Simulation summary

1. LaAu3Al (space group P6_3/mmc, #194): DFT (r2SCAN) quadrupole coupling size (Au) 287 MHz, highest NQR line (Au) 145 MHz
2. Mn4FeCo10Si5 (space group R-3m, #166): r²SCAN+SOC magnetic anisotropy constant -0.0009 MJ/m³, magnetic anisotropy energy -0.0001 meV per magnetic atom
3. amorphous WO3, Mn on W's site: hybrid DFT (HSE06) (remark: this method missed its lab check; a learned potential made the glass) standard deviation over sites of the vertical level above valence band (charge -2 to -1) 0.47 eV, standard deviation over sites of the vertical level above valence band (charge -3 to -2) 1.21 eV, standard deviation over sites of the vertical level above valence band (charge -4 to -3) 0.35 eV
4. In2Ti2O7 (space group C2/m, #12), niobium-on-titanium substitution (Nb_Ti), defect formation energy minimized over growth conditions: r²SCAN with HSE06 band edges (remark: further charges may be stable) formation energy with Fermi level in mid gap -0.72 eV
5. YVO4 (space group Cmcm), V on Y's site, in the growth that favours it most: r²SCAN with HSE06 band edges formation energy with Fermi level in mid gap 0.40 eV
6. Ca2Ga2Se2S3 (space group P-3m1, #164): r²SCAN+SOC undoped Seebeck coefficient with scattering by density of states (600 K) -1095 μV/K
7. chromium(III) sulfide (Cr2S3) (space group R-3c, #167): r²SCAN+SOC orbital moments (spins along c, Cr) -0.015 μB, orbital moments (spins along a, Cr) -0.015 μB
8. Cs2Tb2NpSe6 (space group C2/m, #12): r²SCAN+rVV10 sizes of spin moments without 4f moments (with spin-orbit coupling, Np) 2.88 μB
9. LaCuTa2O7Cl (space group P4/mmm): r²SCAN+U Neel temperature 37 K, mean field temperature 71 K, Curie Weiss temperature -84 K, magnon bandwidth 40 meV, fastest magnon speed 21 km/s, slowest magnon speed 11 km/s; vs lab value: Néel temperature = 7 K, Curie-Weiss temperature = -1.2 K
10. FeIr2Ge4 (space group C2/m): DFT (r2SCAN) field gradient Vzz (Ir) 14.6 ×10²¹ V/m², field gradient's asymmetry (Ir) 0.38, quadrupole coupling size (Ir) 288 MHz, highest NQR line (Ir) 148 MHz
11. LaAuGa2Al (space group Imm2, #44): DFT (r2SCAN) field gradient Vzz (Au) -2.84 ×10²¹ V/m², field gradient's asymmetry (Au) 0.05
12. Li3NpCl8 (space group R-3m, #166): r²SCAN+rVV10 field gradient Vzz (Li) -0.24 ×10²¹ V/m², field gradient's asymmetry (Li) 0.05, quadrupole coupling size (Li) 0.229 MHz, highest NQR line (Li) 0.115 MHz
13. Ni2PtSi (space group Fmmm, #69): DFT (r2SCAN) field gradient Vzz (Pt) -18.8 ×10²¹ V/m², field gradient's asymmetry (Pt) 0.17, field gradient Vzz (Si) 1.34 ×10²¹ V/m²
14. Cs2PtHgH6 (space group P-3m1, #164): DFT (r2SCAN) field gradient Vzz (Hg) -12.9 ×10²¹ V/m², field gradient's asymmetry (Hg) 0.00
15. BaSiB2Se6 (space group P1, #1), neutral silicon vacancy (V_Si), silicon chemical potential at its upper limit: DFT (r2SCAN) (remark: ends as another defect, in which one B atom has moved into the empty site) formation energy 2.77 eV
16. Ca3C3Se (space group P-6m2, #187): HSE06+SOC undoped Seebeck coefficient with scattering by density of states (900 K) 727 μV/K
17. Ca2Pd3GaGe4 (space group P-4m2): DFT (r2SCAN) elastic constant (C44) 10.4 GPa
18. CaGeSe2 (space group P21/m): r²SCAN+rVV10 shifted to the HSE06 gap direct absorption at 589 nm 16 per μm
19. α-iron tetraphosphide (space group P2_1/c, #14), p-type carriers: r²SCAN+SOC (remark: The undoped crystal's own electrons and holes change the coefficient by 10 μV/K or more up to 10¹⁸ per cm³ at 900 K, and the second set's often at heavier doping and lower temperature too. Those values hang on the gap, and on giving electrons and holes the same relaxation time. r2SCAN usually makes a gap too narrow) highest power factor over relaxation time (300 K) 10 ×10¹⁰ W/(m K² s), highest power factor over relaxation time (600 K) 19 ×10¹⁰ W/(m K² s), highest power factor over relaxation time (900 K) 22 ×10¹⁰ W/(m K² s)
20. Cd2GeAs4(001) [Pnma]/BaS(100) [Fm-3m] heterostructure: r²SCAN+rVV10 with HSE06 band edges valence offset (film less substrate) 1.31 eV, conduction offset (film less substrate) -1.02 eV
21. Mo2FeGaN (space group P4/mmm, #123): r²SCAN+SOC orbital moments (spins along [110], Mo) 0.010 μB, orbital moments (spins along [110], Fe) 0.037 μB
22. Ba2TiS4 (space group Pnma, #62), sulfur vacancy (V_S), 8d site (0.17, 0.51, 0.65): hybrid DFT (HSE06) (remark: further charges may be stable; From another starting structure this defect rearranged the whole cell, so a lower form exists, its energies are upper limits, and its levels may be wrong) transition level below conduction band (+1/0) 0.39 eV
23. Sc3PN (space group Cmcm, #63): DFT (r2SCAN) field gradient Vzz (P) -2.88 ×10²¹ V/m², field gradient's asymmetry (P) 0.07, field gradient Vzz (N) -1.28 ×10²¹ V/m², field gradient's asymmetry (N) 0.67, quadrupole coupling size (N) 0.633 MHz, highest NQR line (N) 0.582 MHz
24. P-gold(I) bromide, 197Au Mössbauer spectroscopy: r²SCAN+rVV10 quadrupole splitting (Au) -2.61 mm/s, field gradient Vzz (Au) -23.8 ×10²¹ V/m², field gradient's asymmetry (Au) 0.44